Simulation summary

[transition-state theory on rev-vdW-DF2//r2SCAN+rVV10] a-SiO2 with a surface OH coverage of 4.1 per nm², reaction O-H* + MoCl5 → O-MoCl4* + HCl at a full inhibitor layer of benzoic acid (bound by PhCOOH + OH* → C7H5O2* + H2O; 3.4 per nm²), cell footprint 1.45 nm², gas pressure set to 10 Pa (remark: not checked against measurements; a higher saddle may lie on the way; one patch of a glass that a learned potential made; the slab has a lower form; with estimated vibrations): log10 of the rate constant of the reaction from the adsorbed state in s⁻¹ (400 °C) = -10.3
[optB88-vdW//r2SCAN+rVV10] bare amorphous HfO2, reaction [C6H6N]* + Ru(tmm)(CO)3 → [C6H6N]Ru(tmm)(CO)2* + CO (Ru(tmm)(CO)3 = tricarbonyl(trimethylenemethane)ruthenium) at a full inhibitor layer of aniline (bound by aniline → C6H6N* + H*; 1.7 per nm²), less one molecule per cell,, 1.19 nm² cell (remark: not checked against measurements; an unconfirmed saddle; one patch of a glass that a learned potential made; the reference layer relaxed to a lower form): transition-state energy (relative to the separated reactants) = 0.45 eV, activation barrier (from the adsorbed state) = 1.56 eV
[transition-state theory on rev-vdW-DF2//r2SCAN+rVV10] TiN (100), bare, MoCl5 adsorbed on a full inhibitor layer of benzoic acid (bound by PhCOOH → C7H5O2* + ½ H2; 5.6 per nm²), A = 1.78 nm² per cell (remark: not checked against measurements; each molecule is taken to wait as the bound ion; the adsorbed precursor is ionized, so this holds only at about one per cell; with estimated vibrations): Arrhenius activation energy of molecular desorption (400 °C) = 1.50 eV, log10 of the rate constant of molecular desorption in s⁻¹ (250 °C) = 2.3, log10 of the rate constant of molecular desorption in s⁻¹ (400 °C) = 5.6, log10 of the rate constant of molecular desorption in s⁻¹ (550 °C) = 7.6
[transition-state theory on optB88-vdW//r2SCAN+rVV10] O-precovered W(110) (θ = 0.5 ML, threefold hollows, 2×1 structure), reaction Hf(NMe2)4 → C8H23HfN4* + H* (by C-H scission, on the surface's metal atoms; Hf(NMe2)4 = tetrakis(dimethylamido)hafnium) at a full inhibitor layer of aniline (bound by aniline → C6H6N* + ½ H2; 3.5 per nm²), less one molecule per cell,, cell footprint 1.70 nm², gas pressure set to 10 Pa (remark: not checked against measurements; a product has no bond to the surface, and might desorb; assumes that the H is carried off; with estimated vibrations): log10 of the net rate per site in s⁻¹, ignoring competing reactions (150 °C) = 1.6, log10 of the net rate per site in s⁻¹, ignoring competing reactions (250 °C) = 0.0, log10 of the net rate per site in s⁻¹, ignoring competing reactions (350 °C) = -1.2
[transition-state theory on optB88-vdW//r2SCAN+rVV10] clean Ru(0001), reaction Ru(tmm)(CO)3 → Ru(tmm)(CO)2* + CO* (Ru(tmm)(CO)3 = tricarbonyl(trimethylenemethane)ruthenium) at a full inhibitor layer of butyltrihydroxysilane (bound by Si(nBu)(OH)3 → SiC4H11O3* + ½ H2; 5.1 per nm²), less one molecule per cell,, cell footprint 1.57 nm², gas pressure set to 10 Pa (remark: not checked against measurements; from a constrained structure, not a true saddle; the product can fall back, so it assumes a further step that takes 1 s; the reference layer relaxed to a lower form; the top may be a constrained point on the way into the layer; with estimated vibrations): log10 of the net rate per site in s⁻¹, ignoring competing reactions (150 °C) = -20.4, log10 of the net rate per site in s⁻¹, ignoring competing reactions (250 °C) = -19.3, log10 of the net rate per site in s⁻¹, ignoring competing reactions (350 °C) = -18.4
[transition-state theory on rev-vdW-DF2//r2SCAN+rVV10] clean Cu(111), H2 adsorbed on a full inhibitor layer of CF3COOH (bound by CF3COOH → C2O2F3* + ½ H2; 6.1 per nm²), cell footprint 1.48 nm², gas pressure set to 10 Pa (remark: r2SCAN+rVV10 missed its lab check on layers' densities and losses): log10 of the equilibrium fractional coverage by the intact molecule, ignoring reactions (250 °C) = -12.2